Simulation summary

- reaction Ru(EtCp)* + O* → Ru(cyclo[C(CH2CH2)CHCHCHCH])* + OH* on Ru(10-11): harmonic transition-state theory on rev-vdW-DF2 (remark: this method missed its lab check on barriers) log10(kf/s⁻¹) at 200 °C, per site at unit coverages -2.9, log10(kf/s⁻¹) at 300 °C, per site at unit coverages -0.3, log10(kf/s⁻¹) at 400 °C, per site at unit coverages 1.5, log10 kb (s⁻¹ per site, unit coverages) at 300 °C 3.1
- reaction MoO2Cl2* + Si* → MoO2Cl* + SiCl* on Si-terminated hexagonal MoSi2(10-11): harmonic transition-state theory on rev-vdW-DF2 (remark: this method missed its lab check on barriers) log10(kf/s⁻¹) at 200 °C, per site at unit coverages 2.8, log10(kf/s⁻¹) at 300 °C, per site at unit coverages 4.6, log10(kf/s⁻¹) at 400 °C, per site at unit coverages 5.8, log10 kb (s⁻¹ per site, unit coverages) at 300 °C 1.5
- the reaction Rh(hfac)* + H* → Rh* + Hhfac* on Rh(111), Hhfac: hexafluoroacetylacetone (enol), hfac: hexafluoroacetylacetonate: harmonic transition-state theory on optB88-vdW//rev-vdW-DF2 (remark: the same calculation in rev-vdW-DF2 missed its lab check on barriers; the saddle is only one stage's, and another may be higher; DFT didn't follow the whole path) log10(kf/s⁻¹) at 200 °C, per site at unit coverages 3.1, log10(kf/s⁻¹) at 300 °C, per site at unit coverages 4.8, log10(kf/s⁻¹) at 400 °C, per site at unit coverages 5.9, log10 kb (s⁻¹ per site, unit coverages) at 300 °C 8.3
- MoOBr(ads) → MoO(ads) + Br(ads) on the Mo(111) surface: harmonic transition-state theory on r²SCAN+rVV10//rev-vdW-DF2 (remark: the same calculation in rev-vdW-DF2 missed its lab check on barriers) decadic logarithm of the forward rate coefficient in s⁻¹ at 200 °C 9.1, decadic logarithm of the forward rate coefficient in s⁻¹ at 300 °C 9.8, decadic logarithm of the forward rate coefficient in s⁻¹ at 400 °C 10.3, log10 kb (s⁻¹ per site, unit coverages) at 300 °C 8.6
- elementary step cyclo[CH2CH2CH2CH2CHCH]* → cyclo[CH2CH2CH2CHCHCH]* + H* on the Ir(211) surface: harmonic transition-state theory on optB88-vdW//rev-vdW-DF2 (remark: the same calculation in rev-vdW-DF2 missed its lab check on barriers) decadic logarithm of the forward rate coefficient in s⁻¹ at 200 °C 11.1, decadic logarithm of the forward rate coefficient in s⁻¹ at 300 °C 11.5, decadic logarithm of the forward rate coefficient in s⁻¹ at 400 °C 11.7, log10 kb (s⁻¹ per site, unit coverages) at 300 °C 2.8, log₁₀ of the surface reaction probability per collision from the gas phase at 300 °C 0.0
- the reaction CHNH* → CNH* + H* on N/Ti-terminated TiN(100): harmonic transition-state theory on optB88-vdW//rev-vdW-DF2 (remark: the same calculation in rev-vdW-DF2 missed its lab check on barriers) decadic logarithm of the forward rate coefficient in s⁻¹ at 200 °C -1.7, decadic logarithm of the forward rate coefficient in s⁻¹ at 300 °C 0.8, decadic logarithm of the forward rate coefficient in s⁻¹ at 400 °C 2.6, log10 kb (s⁻¹ per site, unit coverages) at 300 °C 10.8
- surface reaction SiH3OC(CH3)(CHC(CH3)(O))_ads → acac_ads + SiH3_ads on Cu(111), acac: acetylacetonate: harmonic transition-state theory on RPBE//rev-vdW-DF2 (remark: a lower, chelated state may have been missed; it probably has a faster way to split; the reactant is unbound in this method, so this means little) decadic logarithm of the forward rate coefficient in s⁻¹ at 200 °C 6.3, decadic logarithm of the forward rate coefficient in s⁻¹ at 300 °C 7.4, decadic logarithm of the forward rate coefficient in s⁻¹ at 400 °C 8.2
- SiFI3* -> SiI3* + F* on IrSi(011) with Si termination, in the b < a < c setting: harmonic transition-state theory on optB88-vdW//rev-vdW-DF2 (remark: the same calculation in rev-vdW-DF2 missed its lab check on barriers; the path may rise further; only an estimate, as no saddle converged) decadic logarithm of the forward rate coefficient in s⁻¹ at 200 °C 11.0, decadic logarithm of the forward rate coefficient in s⁻¹ at 300 °C 11.3, decadic logarithm of the forward rate coefficient in s⁻¹ at 400 °C 11.6, log10 kb (s⁻¹ per site, unit coverages) at 300 °C -2.9, log₁₀ of the surface reaction probability per collision from the gas phase at 300 °C 0.0
- reaction of adsorbed Al(CH3CH(CH2)CH3)2 with adsorbed IrCl(CO)3 to give adsorbed Al(CH3CH(CH2)CH3)2Cl and Ir(CO)3 on the Al/Ir-terminated (110) surface of IrAl: harmonic transition-state theory on rev-vdW-DF2 (remark: this method missed its lab check on barriers; only an estimate, as no saddle converged) log10(kf/s⁻¹) at 200 °C, per site at unit coverages 13.0, log10(kf/s⁻¹) at 300 °C, per site at unit coverages 13.1, log10(kf/s⁻¹) at 400 °C, per site at unit coverages 13.1
- the reaction CHCHCCHC* + O* → CCHCCHC* + OH* on Ni(111): harmonic transition-state theory on r²SCAN+rVV10//rev-vdW-DF2 (remark: the same calculation in rev-vdW-DF2 missed its lab check on barriers) log10(kf/s⁻¹) at 200 °C, per site at unit coverages -1.4, log10(kf/s⁻¹) at 300 °C, per site at unit coverages 1.2, log10(kf/s⁻¹) at 400 °C, per site at unit coverages 3.0, log10 kb (s⁻¹ per site, unit coverages) at 300 °C 2.9
- decomposition of CH2C* into CHC* and H* over Si/Ti-terminated TiSi2(131) in the C54 phase (lattice constants ordered a < b < c): harmonic transition-state theory on RPBE//rev-vdW-DF2 decadic logarithm of the forward rate coefficient in s⁻¹ at 200 °C 2.2, decadic logarithm of the forward rate coefficient in s⁻¹ at 300 °C 4.1, decadic logarithm of the forward rate coefficient in s⁻¹ at 400 °C 5.6, log10 kb (s⁻¹ per site, unit coverages) at 300 °C 8.5